crystal & space group & system & method & remark & result \\
\hline
Al4Sb3As & P-43m & interstitial F, an ordered alloy & DD-RSH-CAM & a lower state may be missing; a further charge may be stable; this method missed its lab check & highest stable defect charge state 1 e; lowest stable charge state -1 e \\
alpha-As2Te3 & C2/m & Cd on As's site, on the 4i site with 6 Te neighbours at a mean 2.87 Å & HSE06 & a charge may not be stable; a further charge may be stable; this method missed its lab check & highest stable defect charge state 1 e; lowest stable charge state -1 e \\
ordered Mg0.5Zn0.5Se & P-4m2 & platinum interstitial, an ordered alloy & DD-RSH-CAM & a lower state may be missing; this method missed its lab check & highest stable defect charge state 2 e; lowest stable charge state 0.00 e \\
GaAl3P4 & P-43m & Mg on Al's site, an ordered alloy & HSE06 & a further charge may be stable; not checked against measurements & highest stable defect charge state 0.00 e; lowest stable charge state -1 e \\
trigonal tellurium & P3_121 & gold interstitial & r2SCAN+rVV10 with HSE06 band edges & a lower state may be missing; a further charge may be stable; this method missed its lab check & highest stable defect charge state 1 e; lowest stable charge state 0.00 e \\
monoclinic diarsenic triselenide & - & cobalt interstitial & HSE06 & a lower state may be missing; a further charge may be stable; this method missed its lab check & highest stable defect charge state 2 e \\
calcium difluoride (CaF2) & Fm-3m & gold on the calcium site & r2SCAN with HSE06 band edges & a charge may not be stable; a further charge may be stable; the carriers may be the host's own; this method missed its lab check & highest stable defect charge state 3 e \\
LiNbO3-type lithium metatantalate & - & gold on the tantalum site & HSE06 & the carriers may be the host's own; a charge may not be stable & highest stable defect charge state 4 e \\